Calculated properties

orthorhombic barium dihydride; the study of doping limits (r2SCAN, against HSE06's band edges); E_CBM − E_pin for n-type doping: -0.26 eV; p-type doping limit relative to the valence band maximum: 2.23 eV
HgCu2GeTe2S2 in Fmm2, #42; the study of doping limits (r2SCAN, against HSE06's band edges); E_CBM − E_pin for n-type doping: 0.07 eV; p-type doping limit relative to the valence band maximum: -0.11 eV; lower of the two doping limits, each measured into the gap from its band edge: -0.11 eV
Ag2ZnGeSe4 in I-4; the study of doping limits (r2SCAN, against HSE06's band edges); E_CBM − E_pin for n-type doping: 0.16 eV; p-type doping limit relative to the valence band maximum: 0.10 eV
NaAlP2S6 in Fdd2; the study of doping limits (r2SCAN, against HSE06's band edges); E_CBM − E_pin for n-type doping: 1.28 eV; p-type doping limit relative to the valence band maximum: 0.79 eV; larger of the n-type and p-type doping limits: 1.28 eV
Ca3C3Br2 in Cmcm, #63; the study of doping limits (r2SCAN+rVV10, against HSE06's band edges); E_CBM − E_pin for n-type doping: -0.74 eV; p-type doping limit relative to the valence band maximum: 0.52 eV
HfSe2Br2 in C2/m, #12; the study of doping limits (r2SCAN+rVV10, against HSE06's band edges); E_CBM − E_pin for n-type doping: 0.24 eV; p-type doping limit relative to the valence band maximum: -0.55 eV
ZnBa2P2 in Ibam, #72; the study of doping limits (r2SCAN, against HSE06's band edges); E_CBM − E_pin for n-type doping: 0.113 eV; p-type doping limit relative to the valence band maximum: -0.11 eV
Na2GeSe3 in P2_1/c, #14; the study of doping limits (r2SCAN+rVV10, against HSE06's band edges); E_CBM − E_pin for n-type doping: 0.82 eV; p-type doping limit relative to the valence band maximum: 0.33 eV; larger of the n-type and p-type doping limits: 0.82 eV
Sn2ZrS4 in Pbam, #55; the study of doping limits (r2SCAN+rVV10, against HSE06's band edges); E_CBM − E_pin for n-type doping: 0.345 eV; p-type doping limit relative to the valence band maximum: 0.10 eV
Cd2ZnSe3 in Cc; the study of doping limits (r2SCAN+rVV10, against HSE06's band edges); E_CBM − E_pin for n-type doping: -0.63 eV; p-type doping limit relative to the valence band maximum: -0.25 eV
Sn2In2CuAgS8 in Imm2, #44; the study of doping limits (r2SCAN+rVV10, against HSE06's band edges); E_CBM − E_pin for n-type doping: -0.16 eV; p-type doping limit relative to the valence band maximum: 0.71 eV
kesterite CZGeS; the study of doping limits (r2SCAN, against HSE06's band edges); E_CBM − E_pin for n-type doping: 0.90 eV; p-type doping limit relative to the valence band maximum: 0.22 eV; lower of the two doping limits, each measured into the gap from its band edge: 0.22 eV